[r²SCAN] CdGaAsS (space group Pmn21): magnetization M = 0.0 μ_B/atom
[r²SCAN] BiMg2GaO6 (space group R3): theoretical density = 6.38 g/cm³, energy relative to competing phases = 18 meV per atom, cohesive energy per atom = 4.59 eV/atom
[HSE06, with r2SCAN's spin-orbit correction and a shift set by hand] Ga6GeAs4Se5 (space group C2), wavelength: 580, thickness: 500, diameter: 5, bias: 0, gap: HSE06, bands: semilocal, shift: -0.2 (remark: with an input set by hand): calculated absorber energy bandgap (E_g) in the photodiode = 1.24 eV
[r²SCAN] PdF2-type MgF2: theoretical density = 3.44 g/cm³, energy relative to competing phases = 57 meV per atom, cohesive energy per atom = 4.93 eV/atom; vs experiment: MgF2 (P42/mnm): cohesive energy 5.08 eV per atom; MgF2 (sellaite, rutile type, P42/mnm): density 3.177 g/cm³ (291 K, X-ray diffraction)